Simulation summary

Crystal  Symmetry  Case  Theory  Remark  Result  measured
fluorite-type PtSn2  -  +2.4% (110) biaxial strain, out-of-plane dimension fixed  PET-OMAD-S (machine-learned potential)  -  softest optical mode frequency at q = 0 (negative if unstable) 108.0 cm⁻¹  -
As7 B1 Ga5 In1  R3m  -  HISS  -  theoretical minimum direct band gap 0.415 eV; hole effective mass (harmonic mean over directions) 0.236 mₑ  -
LuYInGa intermetallic  P4mm  -  MACE-MPA-0 (machine-learned potential)  doubtful: it relaxed to a cell whose proportions differ from the given one's by over 8%  softest optical mode frequency at q = 0 (negative if unstable) 71.11 cm⁻¹  -
lithium hafnium iridium silicide (LiHfIrSi)  F-43m  -  PET-MAD-S 1.6+D3(BJ) (machine-learned potential)  -  longitudinal acoustic velocity (polycrystalline average) 4.725 km s⁻¹; shear sound speed (polycrystalline) 2.500 km s⁻¹; Debye temperature from elastic constants 342.3 K  -
C  Fd-3m  +1.5% biaxial strain in the (110) plane  GGA-PBEsol  -  softest optical mode frequency at q = 0 (negative if unstable) 1250 cm⁻¹; relative permittivity ε_r (electronic contribution, averaged over directions) 5.924; polarization-averaged long-wavelength refractive index 2.434  unstrained C (diamond, Fd-3m): electronic permittivity = 5.5 (300 K), refractive index = 2.42 (at 514.5 nm)
NaIrTe2  P63/mmc  -  HSE  doubtful  conduction-band effective mass 0.25 mₑ  -
Li6 S2 Se1  I4/mmm  (001) in-plane biaxial strain of -1.5%  LDA+SOC  -  theoretical minimum direct band gap 3.176 eV  -
Cs2RuBr2Cl4  I4/mmm  -  GGA-PBEsol  doubtful: the cell and its end members may not have kept one structure  mixing enthalpy with respect to Fm-3m Cs2RuBr6 and Fm-3m Cs2RuCl6 2.174 meV per atom  -